Simulation summary

Task: estimate the DFT-LDA result for wurtzite AlN with Zn on 25% of the cation sites and Si on 25% of the cation sites (stress-free, one quasi-random Al24Zn12Si12N48 cell).
Answer: longitudinal sound speed along c at open circuit 9.96 km/s

Task: estimate the r²SCAN+rVV10 result for Ca-Si co-doped wurtzite AlN with 8.33% Ca and 8.33% Si on the cation sites (film orientation (0001), -1% biaxial strain, Al40Ca4Si4N48 simulation cell, one quasi-random structure) (remark: not checked against measurements).
Answer: longitudinal sound speed along c at open circuit 10.69 km/s

Task: estimate the GGA-PBEsol result for wurtzite Al0.75Sc0.25N with La on 16.7% of the cation sites ((0001) film at -3% biaxial strain, one quasi-random Al28Sc12La8N48 cell) (remark: not checked against measurements).
Answer: longitudinal sound speed along c at open circuit 7.76 km/s

Task: estimate the DFT-LDA result for wurtzite Al0.83Sc0.17N with Ga on 8.33% of the cation sites (stress-free, one quasi-random Al36Sc8Ga4N48 cell).
Answer: longitudinal sound speed along c at open circuit 9.35 km/s

Q: What does r²SCAN+rVV10 give for Sr-Zr co-doped wurtzite AlN with 4.17% Sr and 4.17% Zr on the cation sites (σ = 0, single SQS configuration, Al44Sr2Zr2N48)?
A: The longitudinal sound speed along c at open circuit is 10.09 km/s.

Q: What does r²SCAN+rVV10 give for w-Al0.75Sc0.25N:B with B at 12.5% of cation sites (σ = 0, single SQS configuration, Al30Sc12B6N48)?
A: The longitudinal sound speed along c at open circuit is 9.33 km/s.

Q: What does r²SCAN+rVV10 give for Zn-Ta co-doped wurtzite AlN with 8.33% Zn and 4.17% Ta on the cation sites (σ = 0, single SQS configuration, Al42Zn4Ta2N48)?
A: The longitudinal sound speed along c at open circuit is 9.75 km/s.

Task: estimate the r²SCAN+rVV10 result for w-AlN:Sc with Sc at 16.7% of cation sites (film orientation (0001), -3% biaxial strain, Al40Sc8N48 simulation cell, one quasi-random structure) (remark: not checked against measurements).
Answer: longitudinal sound speed along c at open circuit 10.60 km/s